Simulation summary

RuO(cymene) adsorbed on Ru(0001), cymene: p-cymene | rev-vdW-DF2 | shortest Ru-Ru bond length at the adsorbate/surface interface 2.62 angstrom | shortest O–Ru bond length between adsorbate and surface 2.03 angstrom | max. Ru-C bond length (adsorbate) 2.25 angstrom | max. C-C bond length (adsorbate) 1.54 angstrom | Ru-O bond length of the adsorbed species 2.03 angstrom